Task: estimate the PBEsol result for brookite TiO2 in Pbca (+2.25% shear strain between [001] and [010]).
Answer: elastic strain energy 1.449 meV/atom and shear stress 1.939 GPa

Q: What does MS1 give for NbCoCu4 in F-43m (remark: doubtful: it includes the strain energy of another functional's geometry)?
A: The E_form is 0.1 eV per atom.

Q: What does PBEsol give for TlInSe2 in I4/mcm (keeping the TlInTe2 lattice) (remark: doubtful)?
A: The mean clamped-ion dielectric constant is 8.726 and the n_avg (long-wavelength limit, mean over directions) is 2.954.

Task: estimate the SevenNet-0+D3(BJ) (machine-learned potential) result for CHP5O3 in Cc (remark: doubtful: it relaxed to a cell whose proportions differ from the given one's by over 8%).
Answer: E_form -0.7 eV per atom